Computed values

Calculations on Ni impurity at the Σ9 (221)[11̄0] symmetric tilt grain boundary in body-centered cubic Mo (solute coverage of one atom per 0.89 nm²) with DFT (r2SCAN) (remark: this method missed its lab check) yield a segregation energy at the most stable site, relative to a substitutional site in bulk Mo (negative = favorable segregation) of -2.02 eV.